At the r2SCAN+rVV10 level, a surface Hf atom (bonded to 4 O and 3 H, and to B of the adsorbate; 0.8 Å below the adsorbate-free surface's top heavy atom) beside reacted B2H6 (split into BH2 (on Hf and O) and BH4 (on Hf)) on bare monoclinic HfO2(001) (coverage 0.95 per nm²) (remark: the surface is metastable, as it has a lower form; other products may be lower) shows a shortest Hf–O bond length of 1.92 angstrom, a longest Hf–O bond length of 2.18 angstrom, a shortest Hf–H bond length of 2.15 angstrom, a longest Hf–H bond length of 2.16 angstrom and a Hf–B bond length to the adsorbate of 2.32 angstrom.

At the DFT (r2SCAN) level, interstitial H (charge 0; as H on metal; nearest metals Zn at 1.8 Å, In at 2.2 Å, In at 2.8 Å, In at 3.0 Å and Zn at 3.1 Å) in In-Zn-O in the amorphous phase (In:Zn at. ratio 5:1) (remark: not checked against measurements; a learned potential made the glass; the structure isn't a minimum in HSE06; this form is never the stable one in HSE06) shows an RMS field spread σB of the whole In, Ga and H EPR hyperfine pattern about its center of gravity of 27.5 mT, a second-moment width √M2 of the full In, Ga and H ESR hyperfine envelope omitting the nucleus with the largest share of M2 of 14.4 mT and a spin delocalization (participation ratio, fraction of the ~170-atom cell) of 0.032.

At the r2SCAN ΔSCF on r2SCAN+rVV10 geometries level, a surface Ti atom (bonded to 9 Ti, and to N and C of the adsorbate; 0.3 Å above the adsorbate-free surface's top heavy atom) beside reacted SiMe3(NMe2) (split into C5H14NSi (on Ti) and H (on Ti)) on bare Ti(0001) (coverage 0.84 per nm²) (remark: its lab check passed, but had no case like this; other products may be lower) shows a Ti 2p3/2 binding energy (referenced to the Fermi level, calibrated to one measured line) of 453.85 eV, a Ti 2p3/2 BE shift from the substrate signal of 0.13 eV, a ΔBE_initial(Ti 2p3/2) vs. substrate peak of 0.27 eV and a final-state term of ΔEB(Ti 2p3/2) relative to the substrate peak of -0.14 eV.

According to r2SCAN with a full core hole, an O atom (neighbours Ga at 1.83 Å (which has 5 O), Ga at 1.86 Å (5 O), In at 2.17 Å (6 O)) in In-Ga-O in the amorphous phase (In:Ga at. ratio 1:2) (defect-free, quenched sample 6, 1 eV broadening, energy scale calibrated to ZnO's measured peak) (remark: not checked against measurements; a learned potential made the glass) has an oxygen K-edge photoabsorption cross section at peak 1 of 2 of 0.92 Mb and a maximum cross-section σ_max of O K-edge absorption peak 2 of 2 of 1.02 Mb.

According to ωB97M-V//ωB97X-D3(BJ), the gas-phase silylation reaction RuF5 + SiHCl3 → Ru(SiCl3)F4 + HF (remark: not checked against measurements; a species has a lower, rearranged form) has a heat of reaction ΔH at 298 K of -161.3 kJ/mol, a reaction free energy ΔG at 100 °C and 1 bar of -153.3 kJ/mol, a reaction free energy ΔG at 200 °C and 1 bar of -150.3 kJ/mol, a reaction free energy ΔG at 300 °C and 1 bar of -147.2 kJ/mol and a reaction free energy ΔG at 400 °C and 1 bar of -144.2 kJ/mol.

According to r2SCAN on HSE06 geometries, C on N's site next to C on N's site in wurtzite AlN (space group P63mc) (charge -1, spin 1/2, about Cs symmetry, nucleus: Al with 3 N at 1.90 to 1.91 Å and 1 C at 1.91 Å, 3.63 Å from the atom with the most spin, mean of 2 alike) has a ²⁷Al quadrupolar coupling constant of -7.91 MHz and an atomic spin population (Voronoi partitioning) of 0.002 electrons.

At the HISS level, C on As's site next to a vacancy of Ga in zinc-blende GaAs (space group F-43m) (net spin 2 μB at charge -2 and 1 μB at charge -3) (remark: the pair isn't bound at some charges; such values missed their lab check) shows a 0 K emission peak width (FWHM) for capture of a CBM electron by the -2 charge state of 0.18 eV and a spectral width of the emission at T = 0 K (h⁺ capture, initial q = -3) of 0.09 eV.

According to HSE06-D3(BJ)//r2SCAN+rVV10, the reaction GaCl3(g) → GaCl2* + Cl* (dissociative adsorption; GaCl2 goes to the P atom and Cl to the In atom) at two bonded surface atoms (bare In and bare P) on clean InP(111)A-(2×2) surface (1.80 nm² cell) (remark: not checked against measurements) has an adsorption energy before reaction, E(adsorbed) − E(separated) of -2.36 eV and a reaction energy relative to the separated reactants, product at the best site found of -0.51 eV.

According to LC-ωPBE-D3(BJ)/SMD//B3LYP-D4 with no outer waters, the aqueous conversion of [Mn(C2H5O7P2)(OH)(H2O)3]⁻ (octahedral, quintet, ligand bound by 2 phosphoryl O, protonated at alcohol O and phosphoryl O) to [Mn(C2H6O7P2)(OH)2(H2O)2]⁻ (octahedral, quintet, ligand bound by 2 phosphoryl O, protonated at alcohol O and phosphoryl O ×2) (balanced by liquid water; ligand, in any protonation state: 1-hydroxyethane-1,1-diphosphonate) (remark: not checked against measurements) has a standard ΔG at 25 °C of -3.4 kJ/mol.

At the r2SCAN+rVV10 level, a bilayer of GaSe-type GaInS2 (S-In-Ga-S from the bottom) on SnSe2 sliding from AbC AbbA to AbC BccB stacking (sites lettered from the bottom, anions in capitals, strained to a common lattice) (remark: not checked against measurements) shows an a of 3.759 angstrom, an equibiaxial strain in the SnSe2 layer of -1.48 %, a biaxial strain of the GaSe-type GaInS2 (S-In-Ga-S from the bottom) layer of 1.34 %, a magnitude of the electrostatic potential step across a lone GaSe-type GaInS2 layer on this lattice of 0.342 V, an electrostatic potential step change (top − bottom, in vacuum) of -1.4 mV and a 2D switchable OOP polarization (half the absolute change in dipole moment per area) of 0.006 pC/m.

According to PBEsol ΔSCF on HSE06 geometries, an added F atom (bonded to 1 Si at 1.63 Å and 1 Hf at 2.34 Å with an angle of 124°; 0.1 Å into the amorphous HfO2 from the interface) at an O vacancy with added 2 F (charge 0; 0.5 Å into the amorphous HfO2 from the interface) in a stack of amorphous HfO2/amorphous SiO2 heterostructure (remark: atoms' shifts narrowly missed their lab check; one small model of the interface; includes a wider rearrangement of the stack) has a XPS binding energy of F 1s from the valence-band edge of amorphous HfO2, with single-line calibration to experiment of 685.78 eV.

According to optB88-vdW on rev-vdW-DF2 geometries, an ordered monolayer of the amine C6H7N (R-NH2 → RNH2*, R = phenyl) on bare rutile TiO2(110) (3.49 molecules per nm², 2 per cell) (remark: this kind of calculation missed its lab check; sensitive to the slab's thickness; such changes were mostly too negative) has a vacuum level shift ΔE_vac on coating, excluding band bending of -1.85 eV.

According to TASK on r2SCAN geometries, InSb (F-43m) with Sc on 3.12% of the In sites (4.5×10²⁰ cm⁻³) (periodic array of neutral dopants, at the undoped r2SCAN+rVV10 lattice, no spin-orbit coupling) (remark: the same calculation in HSE06 missed its lab check) has a theoretical ΔEg on doping (host-like band edges) of 0.180 eV.

According to PBE0-D3(BJ) on r2SCAN+rVV10 geometries, one H2 molecule in La2Si2O7 (amorphous) (at one cell's lowest site, centred 2.55 Å from the nearest atom of the undisturbed glass, closest contact H to O 2.25 Å) (remark: not checked against measurements; a learned potential made the glass) has a gas insertion energy E_ins (w.r.t. the free gas, negative for binding) of -0.09 eV.

According to harmonic transition-state theory on rev-vdW-DF2, bond scission in adsorbed AlH2(N(CH3)3) yielding the adsorbates AlH2 and N(CH3)3 on the Pt(111) facet (remark: this method missed its lab check on barriers; a pose with a barely broken bond is lower; the path may rise further; only an estimate, as no saddle converged; further bonds break past the saddle) has a log10 k_fwd (s⁻¹) at 200 °C of 9.4, a log10 k_fwd (s⁻¹) at 300 °C of 9.9 and a log10 k_fwd (s⁻¹) at 400 °C of 10.3.

According to DFT (r2SCAN), an In atom (bonded to 5 O; to 6 O without the defect; 2.57 Å from the defect) at an O vacancy (charge 0; the missing O was bonded to 3 In and 1 Ga; nearest metals In at 1.5 Å, In at 2.4 Å, Ga at 2.5 Å, In at 2.6 Å and In at 2.8 Å) in In-Ga-O in the amorphous phase (In:Ga at. ratio 3:1) (remark: not checked against measurements; a learned potential made the glass; it may ionize in a larger cell; includes a lasting rearrangement of the glass; with the core hole its sign may differ) has an initial-state In 1s core-level binding energy shift relative to the In average in the defect-free film of 0.02 eV and an initial-state contribution to the In 1s binding energy shift, referenced to the same atom with no defect present of 0.23 eV.

At the HSE06 on r2SCAN geometries level, a Zn atom (bonded to 4 O; 2.86 Å from the defect) at interstitial H (charge -1; as H on metal; nearest metals Ga at 1.6 Å, Zn at 2.4 Å, Ga at 2.8 Å, Zn at 2.9 Å and Ga at 3.0 Å) in a-InGaZnO (In:Ga:Zn = 1:4:1) (remark: such values missed their lab check; a learned potential made the glass; usually not the lowest form at this charge) shows a C_Q(⁶⁷Zn) of 20.8 MHz.

According to PBEsol on r2SCAN+rVV10 geometries, an unsupported 6-cation-layer HfO2 (101) slab cleaved from the tetragonal P42/nmc phase (indexed on a 3.6 × 3.6 × 5.2 Å cell, with 2 H2O taken up on each face, doped with 2 Al for Hf and 1 O vacancy per 45 Å² cell, dopants in the middle layers) (remark: not checked against measurements; sensitive to the arrangement of H; its sign can depend on which middle layer the dopants took) has a doping-induced change in the vacuum-level step (face with the higher undoped vacuum level minus face with the lower) of -0.88 eV.

At the TASK level, an As dangling bond (backed by one As, one Ga and one In) with added O near the interface of Al2O3 on As-terminated In0.5Ga0.5As(001) (0.9 Å into the In0.5Ga0.5As from interface 1, the upper As-terminated (001) face of In0.5Ga0.5As against Al2O3) (remark: one site in one model; a lower structure may be missing; the passivant also bonds to other atoms; the passivant doesn't stay bonded at the defect; the defect moves or rebonds away from this site; the same calculation in HSE06 missed its lab check) shows a Fermi level position above the In0.5Ga0.5As VBM where the stable charge state changes between -1 and -3 of 0.32 eV.

According to r2SCAN ΔSCF on HSE06+D3(BJ) geometries, an O atom (bonded to 1 H at 0.97 Å and 2 Hf at 2.10 to 2.19 Å; bonded to the added H; 1.0 Å into the amorphous HfO2 from the interface) at Cl on S's site with added H (charge +2; 0.6 Å into the monolayer MoS2 from the interface) in a stack of amorphous HfO2/monolayer MoS2 stack (remark: atoms' shifts narrowly missed their lab check; one small model of the interface) has an O 1s BE shift vs. the same atom without the defect of 2.67 eV.

At the DFT-PBEsol level, the band of the Ru-O stretch of O bonded to Ru (one mode per cell) at the reacting site after the step RuO4 → RuO3* + O* on pristine Ru(0001) (1.0 nm² cell) (remark: such values missed their lab check in r2SCAN+rVV10; the product may have lower forms) shows a harmonic wavenumber of 947 cm^-1.

At the hybrid DFT (HSE06) level, a ruthenium atom occupying an indium lattice site in Al3InP4 (space group P-43m) (an ordered alloy) shows a dNN(Ru–P) at q = -2 of 2.36 angstrom and a distance of the Ru atom from the lattice site, charge -2 of 0.00 angstrom.

At the DFT (r2SCAN) level, an O atom (bonded to 2 In and 2 Zn; 3.34 Å from the defect) at interstitial H (charge +1; as a hydroxyl; nearest metals Zn at 2.4 Å, In at 2.7 Å, In at 2.7 Å, In at 2.8 Å and Zn at 2.9 Å) in a-InGaZnO (In:Ga:Zn = 2:1:2) (remark: such values missed their lab check; a learned potential made the glass) shows a nuclear quadrupole coupling constant C_Q of ¹⁷O of 2.26 MHz and an electric-field-gradient (EFG) asymmetry η of 0.55.

At the DFT (r2SCAN) level, Zr at the Rh/TiN coincidence phase boundary with (111) planes facing each other and N-terminated TiN (one solute atom per 1.00 nm², matched at 16:13 surface cells, rotated by 13.9°, TiN strained by -0.4% and -0.4%) (remark: this method missed its lab check; an idealized interface, with no sites tried inside the TiN; the host has moments that may be an artifact) shows a Rice-Wang embrittlement energy per solute atom, signed negative for embrittlers and positive for cohesion enhancers, solute ending up on the TiN fracture surface of -0.07 eV and a segregation-induced change in W_sep per unit area (solute staying on the TiN fracture surface) of -0.01 J m-2.